Simulation summary

Calculations on CuInZrTe3 in P2_1/m with r²SCAN+rVV10 yield a Cu–Te nearest-neighbor distance of 2.61 Å, a Zr–Te nearest-neighbor distance of 2.81 Å and an In–Te nearest-neighbor distance of 3.27 Å.

With DFT (r2SCAN), we obtain for BaMg2Zn3 in Cmcm a Bader partial charge averaged over Ba sites of 1.21 e, a Bader partial charge averaged over Mg sites of 1.39 e and a Bader partial charge averaged over Zn sites of -1.33 e.

Calculations on Sr2PdAl2 in C2/c with DFT (r2SCAN) yield a bare conduction-electron plasma energy Ep of 2.66 eV, a lowest bare plasma energy over all polarisations of 2.13 eV, a lowest volume plasmon energy Ep of 10.61 eV, a plasmonic quality factor −ε1/ε2 at 633 nm of 0.25, a solar absorptance αs (opaque) of 43 % and a light transmittance τv of a 10 nm layer of 33 %.

With r²SCAN + spin-orbit coupling, we obtain for Co3Ga in P6_3/mmc a MAE density of 2.58 MJ/m³, a MCA energy of 0.24 meV per magnetic atom, an anisotropy field Ba of 5.2 T, a hardness parameter κ of 1.44, a theoretical maximum energy product of 311 kJ/m³ and a magnetization due to electron spin of 1.25 T.

Calculations on barium hexafluorophosphate (Ba(PF6)2) in P-4m2 with r²SCAN+rVV10 yield a stiffness coefficient c11 of 21.1 GPa, a stiffness coefficient c12 of 20.7 GPa, a stiffness coefficient c13 of 16.4 GPa, a stiffness coefficient c33 of 18.1 GPa, a stiffness coefficient c44 of 5.5 GPa and a stiffness coefficient c66 of 7.6 GPa.

Calculations on K5SrNbP4 in Cc with hybrid DFT (HSE06) yield a calculated energy gap of 2.0 eV.

Calculations on Ag7S2ClF2 in Imm2 with DFT (r2SCAN) yield an electron m* (∥ c) of 0.26 mₑ, an electron mass parallel to the a-axis of 0.28 mₑ and an electron effective mass along the b axis of 0.74 mₑ.

With DFT (r2SCAN), we obtain for AgMgPO4 in P-1 a shear modulus μ of 36.4 GPa, an E of 92.7 GPa, a lateral contraction ratio ν of 0.27, a crystal density of 4.64 g/cm3, a bulk modulus B of 48.3 GPa and an elastic anisotropy (universal index) of 2.8.

Calculations on Rh3Pd2 in R-3m with DFT (r2SCAN) yield a Bader partial charge averaged over Rh sites of 0.03 e and a Bader partial charge averaged over Pd sites of -0.04 e.

Calculations on Ta8Pt in Fmmm with DFT (r2SCAN) yield an imaginary part of the interband dielectric function at 0.5 eV of 124, an imaginary part of the interband dielectric function at 0.75 eV of 75, an imaginary part of the interband dielectric function at 1 eV of 52, an imaginary part of the interband dielectric function at 1.25 eV of 43, an imaginary part of the interband dielectric function at 1.5 eV of 35 and an imaginary part of the interband dielectric function at 2 eV of 25.

Calculations on Fe3Ir in Pmmn with DFT (r2SCAN) yield an electronic density of states N(EF) with SO coupling of 0.69 per eV per atom and a binding energy per atom relative to free atoms (SOC included) of 5.06 eV per atom.

With DFT (r2SCAN), we obtain for BaInSn in Imm2 an In–Sn nearest-neighbor distance of 2.90 Å and a Ba–In nearest-neighbor distance of 3.50 Å.

With DFT (r2SCAN), we obtain for Y2AgSn3 in Fmmm an absorption cross section per particle volume (C_abs/V) for a small sphere immersed in water, 400 to 700 nm of 14 μm²/μm³ and an absorption cross section per particle volume (C_abs/V) for a small sphere immersed in water, 700 to 1350 nm of 4.1 μm²/μm³.

With DFT (r2SCAN), we obtain for Sr2Ni3RhGe4 in P-4m2 a B0 of 97 GPa.

With DFT (r2SCAN), we obtain for Sc2ZnIn in P4/mmm a bare conduction-electron plasma energy Ep of 3.31 eV, a lowest bare plasma energy over all polarisations of 2.95 eV, a lowest volume plasmon energy Ep of 13.06 eV, a plasmonic quality factor −ε1/ε2 at 633 nm of 0.03, a solar absorptance αs (opaque) of 47 % and a light transmittance τv of a 10 nm layer of 24 %.

With r²SCAN+rVV10, we obtain for Ba2LaNpS6 in P2_1/c a La NQCC (absolute value) of 10.5 MHz and a max. NQR freq. (La) of 2.05 MHz.